With SevenNet-0 (machine-learned potential), we obtain for Ag₂HgGeS₂Se₂ in Fmm2 a bulk modulus K of 45 GPa.
With MACE-MPA-0+D3(BJ) (machine-learned potential), we obtain for C8H10Se4 in P21 a bulk modulus K of 8 GPa.
With PBEsol, we obtain for TaPtGe in P2₁/m a bulk modulus K of 200 GPa.
Calculations on MoNi7 in Fm-3m with PBEsol yield a bulk modulus K of 239 GPa.
With vdW-DF-cx, we obtain for Ta₃Ni in Pm-3n a bulk modulus K of 222 GPa.
Calculations on Cu₃AgZn₂Si₂Se₈ in C2 with PET-OMAD-S (machine-learned potential) yield a bulk modulus K of 68 GPa.
Calculations on Co₃Ni₂ in P-3m1 with PET-OMat-S (machine-learned potential) yield a bulk modulus K of 165 GPa.
Calculations on Mg3Be2Se2Te3 in Imm2 with PBEsol yield a bulk modulus K of 49 GPa.
Calculations on Hf₄Si₂CN in P-3m1 with PBEsol yield a bulk modulus K of 182 GPa.
With MACE-MPA-0 (machine-learned potential), we obtain for Ru₃Cu₂Co₂ in C2/m a bulk modulus K of 214 GPa.
With PET-OMat-S (machine-learned potential), we obtain for uranium(IV) oxysulfide (UOS) in P4/nmm a bulk modulus K of 118 GPa.
With PET-MAD-S 1.6 (machine-learned potential), we obtain for YPdGa in P-62m a bulk modulus K of 91 GPa.
With PET-OMAD-S+D3(BJ) (machine-learned potential), we obtain for K₂Li₂HfS₄ in C2/m a bulk modulus K of 45 GPa.
Calculations on Cr₂CdC in R3m with r2SCAN yield a bulk modulus K of 122 GPa.
Calculations on Co₂PtFe₄ in I4mm with EAM (force field) (remark: doubtful: it relaxed to a cell whose proportions differ from the given one's by over 8%) yield a bulk modulus K of 203 GPa.
With r2SCAN, we obtain for YRhC in P4₂/mmc (on the lattice of YCoC) a bulk modulus K of 201 GPa.